First-principles data

amorphous SiO2 with 4.1 OH per nm², reaction O-[C5H13O2Si]* + HfCp2Me2 → O-Hf(C5H5)2Me* + [C5H13O2Si]Me (HfCp2Me2 = bis(cyclopentadienyl)dimethylhafnium) at a full inhibitor layer of trimethoxy(propyl)silane (bound by Si(nPr)(OMe)3 + H* → SiC5H13O2* + CH4O; 2.8 per nm²), less one molecule per cell,, 1.45 nm² cell, gas at 10 Pa
functional: transition-state theory on ωB97M-V//r2SCAN+rVV10
remark: not checked against measurements; a higher saddle may lie on the way; from a constrained structure, not a true saddle; one patch of a glass that a learned potential made; the slab has a lower form; with estimated vibrations
base-10 logarithm of the per-site net rate in s⁻¹ at 150 °C, assuming no competing reactions: -20.3
base-10 logarithm of the per-site net rate in s⁻¹ at 250 °C, assuming no competing reactions: -17.0
base-10 logarithm of the per-site net rate in s⁻¹ at 350 °C, assuming no competing reactions: -14.8